DFT results

compound & system & functional & remark & stable charge state at the VBM of amorphous InGaZnO$_{4}$ [e] & stable charge state at the CBM of amorphous InGaZnO$_{4}$ [e] \\
\hline
an O vacancy with added H near the interface of amorphous Al2O3 on amorphous InGaZnO4 & 0.4 Å into the amorphous Al2O3 from interface 2 & TASK & one site in one model; shallow levels aren't counted; the passivant doesn't stay bonded at the defect; includes a wider rearrangement of the stack & 3 & 1 \\
V_O + N near the interface of a-SiO$_{2}$ on a-InGaZnO$_{4}$ (model 2) & 1.2 Å from interface 1 on the amorphous InGaZnO$_{4}$ side & HISS & one site in one model; shallow levels aren't counted & 3 & 0.00 \\